First-principles data

r2SCAN-D4//ωB97X-D3(BJ) predicts that the homogeneous gas reaction in which WBr5 and SiH2I2 swap ligands to yield WBr4I and SiH2BrI (remark: not checked against measurements; strong spin-orbit coupling is left out) has an enthalpy of reaction at 298 K of -8.2 kJ/mol.

PW6B95-D3(BJ)//ωB97X-D3(BJ) gives the gas-phase formation of SnF2 and HCl from SnClF and HF by protonolysis an enthalpy of reaction at 298 K of 20.2 kJ/mol.

r2SCAN-D4//ωB97X-D3(BJ) gives the homogeneous gas reaction in which Ni(CH2CHCH2)2 and SiCl(CH3)3 swap ligands to yield Ni(CH2CHCH2)Cl and Si(CH2CHCH2)(CH3)3 (remark: not checked against measurements) an enthalpy of reaction at 298 K of 100.0 kJ/mol.

PBE0-D3(BJ)//ωB97X-D3(BJ) predicts that the gas-phase protolysis Sn(CH3O)3Cl + CH3OH → Sn(CH3O)4 + HCl has an enthalpy of reaction at 298 K of 70.1 kJ/mol.

CCSD(T)//ωB97X-D3(BJ) gives the homogeneous gas reaction in which TaH2(CH3)Cl2 and AlH3 swap ligands to yield TaH3Cl2 and AlH2(CH3) (remark: not checked against measurements) an enthalpy of reaction at 298 K of -7.4 kJ/mol.

r2SCAN-D4//ωB97X-D3(BJ) predicts that the gas-phase protolysis Hf(CH3O)(OH)3 + H2O → Hf(OH)4 + CH3OH (remark: the same calculation in ωB97M-V missed its lab check on transition metals' reaction enthalpies) has an enthalpy of reaction at 298 K of 9.2 kJ/mol.

r2SCAN-D4//ωB97X-D3(BJ) gives the gas-phase abstraction Ir(MeCp)(chd) + Cl → Ir(cyclo[CH2CHCHCHCHCH])(MeCp) + HCl (chd: 1,3-cyclohexadiene) (remark: the same calculation in ωB97M-V missed its lab check on transition metals' reaction enthalpies) an enthalpy of reaction at 298 K of -75.6 kJ/mol.

ωB97M-V//ωB97X-D3(BJ) predicts that the formation of Rh(CH2CHCH2)(NH2)2(CO) from Rh(CH2CHCH2)(CO) and N2H4 by gas-phase oxidative addition (remark: this method missed its lab check on transition metals' reaction enthalpies; a species has a lower, rearranged form) has an enthalpy of reaction at 298 K of -97.3 kJ/mol, a free enthalpy of reaction ΔrG at 100 °C and 1 bar of -30.8 kJ/mol, a free enthalpy of reaction ΔrG at 200 °C and 1 bar of -13.3 kJ/mol, a free enthalpy of reaction ΔrG at 300 °C and 1 bar of 4.0 kJ/mol and a free enthalpy of reaction ΔrG at 400 °C and 1 bar of 20.9 kJ/mol.

ωB97M-V//ωB97X-D3(BJ) predicts that the protolysis reaction HfI4(g) + CH3CH(CH3)OH(g) → Hf(CH3CH(CH3)O)I3(g) + HI(g) (remark: this method missed its lab check on transition metals' reaction enthalpies) has an enthalpy of reaction at 298 K of -37.5 kJ/mol, a free enthalpy of reaction ΔrG at 100 °C and 1 bar of -36.8 kJ/mol, a free enthalpy of reaction ΔrG at 200 °C and 1 bar of -36.1 kJ/mol, a free enthalpy of reaction ΔrG at 300 °C and 1 bar of -35.6 kJ/mol and a free enthalpy of reaction ΔrG at 400 °C and 1 bar of -35.0 kJ/mol.

PW6B95-D3(BJ)//ωB97X-D3(BJ) predicts that the homogeneous gas reaction in which B(CH3)3 and SiCl(CH3)3 swap ligands to yield BCl(CH3)2 and Si(CH3)4 (remark: not checked against measurements) has an enthalpy of reaction at 298 K of 15.9 kJ/mol.

PW6B95-D3(BJ)//ωB97X-D3(BJ) predicts that the gas-phase silylation reaction GeH4 + SiHCl3 → GeH3SiCl3 + H2 (remark: not checked against measurements) has an enthalpy of reaction at 298 K of -5.3 kJ/mol.

CCSD(T)//ωB97X-D3(BJ) predicts that the homogeneous gas reaction in which MoO2(C2H5)Br and Zn(C2H5)2 swap ligands to yield MoO2(C2H5)2 and Zn(C2H5)Br (remark: not checked against measurements) has an enthalpy of reaction at 298 K of -28.4 kJ/mol.

PW6B95-D3(BJ)//ωB97X-D3(BJ) predicts that the gas-phase silylation Mo((CH3)3CN)2Cl2 + Si2H6 → Mo((CH3)3CN)2(SiH3)Cl + SiH3Cl (remark: not checked against measurements) has an enthalpy of reaction at 298 K of 8.0 kJ/mol.

PBE0-D3(BJ)//ωB97X-D3(BJ) gives gas-phase abstraction from RhH(CO)4 by atomic bromine to form Rh(CO)4 and HBr (remark: the same calculation in ωB97M-V missed its lab check on transition metals' reaction enthalpies) an enthalpy of reaction at 298 K of -86.8 kJ/mol.

r2SCAN-D4//ωB97X-D3(BJ) predicts that the gas-phase formation of Sn(CH3)3Cl and CH4 from Sn(CH3)4 and HCl by protonolysis has an enthalpy of reaction at 298 K of -136.5 kJ/mol.

PW6B95-D3(BJ)//ωB97X-D3(BJ) gives TaCl5 + SiHCl → Ta(SiHCl2)Cl4 (insertion, gas phase) (remark: the same calculation in ωB97M-V missed its lab check on transition metals' reaction enthalpies; an atom bridges the metal and another atom in the product) an enthalpy of reaction at 298 K of -172.8 kJ/mol.